Simulation summary

compound & case & method & remark & result \\
\hline
amorphous Si3N4 with 4.3 NH2 and 4.3 NH per nm² & band of the N-H stretch of NH bonded to two Si (2 modes per cell), 1.2 nm² cell & DFT-PBEsol & one small patch, and a learned potential made the glass & average bond length for the stretching mode 1.021 angstrom \\
OH-covered monoclinic HfO$_{2}$($\bar{1}$11) (2.3 terminal OH nm⁻², 2.3 bridging OH nm⁻²) & band of the Zn-C stretch of CH2 bonded to C and Zn (one mode per cell) at the reacting site after the step O-H* + ZnEt2 → O-ZnEt* + C2H6, 1.3 nm² cell & DFT-PBEsol & the product may have lower forms & average bond length for the stretching mode 1.932 angstrom \\
otherwise H-covered Ge(110) & band of the symmetric C-H stretch of CH3 bonded to Si (one mode per cell) at the reacting site after the step SiH3CH3(g) → SiH2CH3* + H* (at two bonded surface atoms (bare Ge and bare Ge)), 1.4 nm² cell & DFT-PBEsol & the product may have lower forms & average bond length for the stretching mode 1.103 angstrom \\
a-SiO$_{2}$ (4.1 OH/nm²) & band of the Si-O stretch of O bonded to two Si (mixed with the O-Si stretch of SiH3 bonded to O; one mode per cell) at the reacting site after the step O-H* + SiH3(NiPr2) → O-SiH3* + HNiPr2, 1.5 nm² cell & r²SCAN+rVV10 & one small patch, and a learned potential made the glass; the product may have lower forms & average bond length for the stretching mode 1.611 angstrom; k$_{∥}$ (Cartesian, interatomic, along the bond) 27.2 eV/Å²; share of the assigned vibration in the band 43 % \\